Formula; Space group; Case; Method; Remark; Defect formation energy [eV]
ordered In0.8Ga0.2N; #160; neutral N-site vacancy (site 1 of 5), 30-atom cell, from the pure elements; GGA-PBEsol; -; 1.41
Ti3MoRuCo intermetallic; #99; neutral Ru-site vacancy, 24-atom cell, from the pure elements; PET-OMat-S (machine-learned potential); -; 2.88
Sr4Zn3Ga; Pmm2; neutral Ga interstitial, 32-atom cell, from the pure elements; GGA-PBEsol; -; 0.16
In4AsSb3; P-1; neutral Sb-on-As antisite, 32-atom cell, from the pure elements; GGA-PBEsol; -; 0.15
Hf4Mn intermetallic; #87; neutral Hf antisite on the Mn site, 25-atom cell, Hf-rich; GGA-PBEsol; -; 1.38
Ti5Rh3 intermetallic; #193; neutral Rh-site vacancy, 32-atom cell, Ti-rich; optB88-vdW; doubtful: it includes the strain energy of another functional's geometry; 1.56
Pd2Se3; R-3c; neutral Se-on-Pd antisite, 30-atom cell, Se-rich; r²SCAN; doubtful: it includes the strain energy of another functional's geometry; 1.46
BaCaLa; P4/nmm; neutral Ca-on-La antisite, 24-atom cell, from the pure elements; MS1; doubtful: it includes the strain energy of another functional's geometry; 0.23
Al3GaP2As2; #160; neutral Ga-site vacancy, 32-atom cell, from the pure elements; HSE06; doubtful: it includes the strain energy of another functional's geometry; 5.15
Ta14WMo; P4/mmm; neutral Ta vacancy (site 4 of 5), 32-atom cell, from the pure elements; GGA-PBEsol; -; 3.29
Al3InAs2Sb2; #160; neutral Sb antisite on the In site, 32-atom cell, from the pure elements; HSE06; doubtful: it includes the strain energy of another functional's geometry; 2.27
sodium gold lead selenide NaAuPbSe2; #2; neutral Au interstitial, 30-atom cell, from the pure elements; SCAN+rVV10; doubtful: it includes the strain energy of another functional's geometry; 1.39